LAK on r2SCAN geometries run on am-InGaZnO4, In atom (bonded to 4 O; to 5 O without the defect; 2.78 Å from the defect) at an O vacancy holding one H (charge +1; as H on metal; the missing O was bonded to 2 In, 1 Ga and 1 Zn; nearest metals In at 2.0 Å, Zn at 2.1 Å, Ga at 2.2 Å, In at 2.8 Å and Zn at 3.2 Å) (remark: such values missed their lab check, which had only other elements; a learned potential made the glass; the sign means little, as η is near 1) finished: ¹¹⁵In quadrupolar coupling constant C_Q = 232 MHz
transition-state theory on rev-vdW-DF2//r2SCAN+rVV10 run on amorphous Al2O3 with 7.2 OH per nm², RuO4 adsorbed, 1.11 nm² cell, gas at 10 Pa (remark: not checked against measurements; includes a surface proton's move; one patch of a glass that a learned potential made; the slab has a lower form) finished: log10 of the equilibrium fractional coverage by the intact molecule at 250 °C, ignoring reactions = -6.2
G0W0 from r2SCAN + r2SCAN relaxation energies run on monoclinic HfO2 (P21/c), vanadium (V, which isn't a vacancy) on Hf's site (remark: less sure for a partly filled d or f shell; the host's gap may be too narrow; not converged with the cell's size; not checked against measurements) finished: (+1/0) charge transition level above the VBM = 1.94 eV
r2SCAN+rVV10 run on O(2×2)/Ru(0001) surface with hcp-site O at 1/4 ML coverage, surface O atom (bonded to Ru, and to Al of the adsorbate; 0.8 Å above the adsorbate-free surface's top heavy atom) beside reacted AlH3(NMe3) (split into C3H11AlN (on O and Ru) and H (on Ru)), at a coverage of 0.99/nm² (remark: other products may be lower) finished: O-Ru bond distance = 2.02 Å, length of the O-Al bond to the adsorbed species = 1.72 Å
r2SCAN+rVV10//rev-vdW-DF2 run on solid Fe(tBu-amd)2, molecular crystal, space group Aea2, 2 formula units per primitive cell (remark: the same calculation in rev-vdW-DF2 missed its lab check on differences between like compounds) finished: energy of sublimation in the static-lattice approximation = 141.0 kJ/mol, latent heat of sublimation at 298 K = 135.3 kJ/mol
PBEsol run on AlN(10-10), with one NH2 on each top Al and one H on each top N, band of the antisymmetric Mo-O stretch of O bonded to Mo (mixed with the twist of NH2 bonded to Al and Mo; one mode per cell) at the reacting site after the step N-H* + MoO2Cl2 → N-MoO2Cl* + HCl, 0.9 nm² cell (remark: not checked against measurements; the product may have lower forms) finished: surface-normal component of the infrared intensity per cell = 1.4 km/mol
r2SCAN+rVV10 run on amorphous Si3N4 with 4.3 NH2 and 4.3 NH per nm², reaction N-H* + RuCp2 → N-Ru(C5H5)* + CpH (RuCp2 = bis(cyclopentadienyl)ruthenium) at a full inhibitor layer of acetic acid (bound by AcOH + NH2* → C2H3O2* + NH3; 4.3 per nm²), 1.16 nm² cell (remark: one patch of a glass that a learned potential made; the slab has a lower form) finished: qB(reacting N, TS) from Bader charge analysis = -2.08 e, qB(reacting H, TS) from Bader charge analysis = 0.36 e, qB(reacting Ru, TS) from Bader charge analysis = 0.76 e, qB(reacting C, TS) from Bader charge analysis = -0.17 e
r2SCAN+rVV10 run on Er-doped wurtzite AlN with Er on 8.33% of cation sites, fully relaxed, single Al44Er4N48 SQS, single domain finished: piezoelectric tensor component e33 at fixed internal coordinates = -0.46 C m⁻², relaxed-ion minus clamped-ion piezoelectric constant e33 = 2.15 C m⁻², C33 at fixed internal atomic coordinates = 440 GPa
r2SCAN run on amorphous In-Ga-Zn oxide (In:Ga:Zn = 1:4:1), O atom (bonded to 1 In, 1 Ga and 1 Zn; 3.76 Å from the defect) at interstitial H (charge -1; as a hydroxyl; nearest metals Ga at 2.4 Å, Zn at 2.5 Å, Zn at 2.5 Å, Ga at 2.8 Å and In at 3.0 Å) (remark: not checked against measurements; a learned potential made the glass; it may ionize in a larger cell; metals trap two of the electrons, and in HSE06 such forms are almost never as stable as charge +1; without the cell's charged background, about 0.2 eV higher per unit of positive charge; with the core hole its sign may differ) finished: O 1s binding energy shift in the initial-state approximation, relative to the O mean in the pristine film = -0.08 eV, initial-state ΔBE(O 1s) vs. the same atom without the defect = 0.08 eV
PBEsol ΔSCF on r2SCAN+rVV10 geometries run on OH-terminated α-cristobalite SiO2(101) bearing 4.9 single Si–OH groups per square nanometer, C atom (in C2H8NOSi; bonded to 3 H and N; one of 2 alike) of the adsorbed product of the step O-SiH(NMe2)2* + H2O → O-SiH(NMe2)(OH)* + HNMe2 (earlier: SiH(NMe2)3 binds at O-H and loses NMe2 as HNMe2), at a coverage of 0.61/nm² (remark: not checked against measurements; the product may have lower forms) finished: chemical shift ΔEb of the C 1s core level relative to C with 3 H and one N as bonded neighbours in an isolated HSi(NMe2)3 molecule = 0.15 eV
ωB97M-V//r2SCAN+rVV10 run on SiH2Cl2 adsorbed on bare Ge(100), with buckled dimers (p(2×2)), coverage 0.78 per nm², reacted: split into SiH2Cl (on Ge) and Cl (on Ge), 1 Si-Cl bond opened (remark: the same calculation in r2SCAN+rVV10 missed its lab check; other products may be lower) finished: adsorption energy of the reacted state relative to the gas-phase molecule (negative if exothermic) = -1.68 eV
HSE06 run on monoclinic gallia, interstitial W (W_i) (remark: a lower state may be missing; this method missed its lab check on levels) finished: zero-phonon line for hole capture in charge state +4 = 2.22 eV, lattice reorganization energy λ (h⁺ capture, initial q = +4) = 1.00 eV, mean phonon energy Eph for capture of a hole by the +4 charge state = 79 meV, S (Huang–Rhys, lower bound) for h⁺ capture at q = +4 = 12.6, classical NMP hole-capture barrier (initial charge state +4) = 0.37 eV, PL peak position for radiative hole capture by the +4 charge state = 1.22 eV
ωB97X-D3(BJ) run on encounter complex of MoBr4 and SiH4 en route to the oxidative-addition product MoH(SiH3)Br4 in the gas phase, spin multiplicity 3 finished: scissile Si–H bond distance = 1.51 Å, Mayer bond order of the reaction's scissile Si–H bond = 0.68, Mo–Si distance (bond formed in the reaction) = 3.16 Å, MBO of the Mo–Si bond that forms in the reaction = 0.19, Mo–H distance (bond formed in the reaction) = 1.98 Å, MBO of the Mo–H bond that forms in the reaction = 0.24
LAK on r2SCAN geometries run on amorphous In-Ga-Zn oxide (In:Ga:Zn = 3:1:2), O atom (bonded to 3 In and 1 Zn; 2.86 Å from the defect) at interstitial H (charge -1; as H on metal; nearest metals In at 1.8 Å, Ga at 2.2 Å, Zn at 2.3 Å, In at 3.1 Å and In at 3.3 Å) (remark: such values missed their lab check; a learned potential made the glass; usually not the lowest form at this charge) finished: oxygen-17 quadrupolar coupling C_Q = 2.16 MHz
r2SCAN+rVV10 run on rocksalt-structured AlN with 4.17% of its cation sites taken by Mg and 4.17% by Ti, σ = 0, single SQS configuration, Al44Mg2Ti2N48 (remark: the same calculation in HSE06 missed its lab check) finished: calculated band gap (counting any defect levels) = 2.00 eV
r2SCAN run on amorphous InGaZnO_x (In/Ga/Zn molar ratio 4/2/3), In atom (neighbours O at 2.02, 2.13, 2.17, 2.26 and 2.31 Å; H at 1.92 Å; nearest metal Ga at 3.10 Å; 1.92 Å from the defect) at an O vacancy holding one H (charge +1; as H on metal; the missing O was bonded to 3 In and 1 Zn; nearest metals In at 2.1 Å, In at 2.3 Å, Zn at 2.3 Å, In at 2.4 Å and Zn at 3.2 Å) (remark: not checked against measurements; a learned potential made the glass; without the cell's charged background, about 0.2 eV higher per unit of positive charge; with the core hole its sign may differ) finished: In 1s binding energy shift in the initial-state approximation, relative to the In mean in the pristine film = 0.06 eV, initial-state ΔBE(In 1s) vs. the same atom without the defect = 0.37 eV
RPBE//r2SCAN+rVV10 run on otherwise H-terminated Si(110), reaction H2Se(g) → SeH* + H* (dissociative adsorption) at two bonded surface atoms (bare Si and bare Si), periodic surface cell, 1.25 nm² (remark: r2SCAN+rVV10 missed its lab check on barriers) finished: activation barrier from the adsorbed state = 0.04 eV, ETS relative to separated reactants = -0.21 eV, reverse reaction barrier = 1.94 eV
B2GP-PLYP-D3(BJ)//ωB97X-D3(BJ) run on ionizing electron–C2H5I collision in the gas phase that yields the CH2I cation, a neutral CH3 fragment and 2 free electrons, parent molecule: iodoethane (remark: this method's mean absolute error is over its lab check's limit) finished: thermodynamic threshold (T = 0 K) = 12.03 eV
PBEsol (partly with r2SCAN force constants) + T-matrix and Boltzmann transport run on rock-salt magnesium monoxide, C replacing O (C_O), charge -2, defect conc. 1E20 cm-3, w/o free-carrier scattering (remark: the same calculation in r2SCAN missed its lab check on dopants that give free carriers) finished: LTC at room temperature with the defect modelled solely by its mass difference ΔM = 54.0 W/(m K)
B2GP-PLYP-D3(BJ)//ωB97X-D3(BJ) run on the gas-phase dissociative ionization e⁻ + ReO3 → ReO2 + O⁺ + 2 e⁻ (remark: not checked against measurements) finished: thermodynamic threshold (T = 0 K) = 20.38 eV
PBEsol on HSE06 geometries run on 4H-carborundum, interstitial F next to interstitial O (F_i–O_i), 4H polytype, charge 0, spin 1/2, about Cs symmetry, nucleus: C with 1 O at 1.40 Å and 3 Si at 1.84 to 2.22 Å, with the most spin (remark: this charge is never the stable one) finished: ¹³C isotropic hyperfine parameter a_iso = 84.7 MHz, ¹³C anisotropic hyperfine parameter b (A∥ = a + 2b) = 57.0 MHz, atomic spin population (Voronoi partitioning) = 0.546 electrons
ωB97M-V//ωB97X-D3(BJ) run on dissociative ionization of gaseous Si(SiCl3) to Si + SiCl3⁺ + 2 e⁻ by electron impact (remark: not checked against measurements) finished: thermodynamic threshold (T = 0 K) = 10.56 eV
r2SCAN+rVV10 run on Sc-doped wurtzite AlN with Sc on 33.3% of cation sites, cell relaxed to zero stress, single Al32Sc16N48 SQS, all units switched together via the layered hexagonal phase (remark: this method missed its lab check; real films switch at far lower fields) finished: forward-switching intrinsic Ec, from the steepest gradient of the energy–polarization path = 12.5 MV/cm, intrinsic Ec from the steepest slope of the path (backward) = 12.4 MV/cm
rev-vdW-DF2 run on CCCCHO* → CCCCO* + H* on Mo(110) (remark: this method missed its lab check) finished: forward activation barrier from the adsorbed reactant = 1.24 eV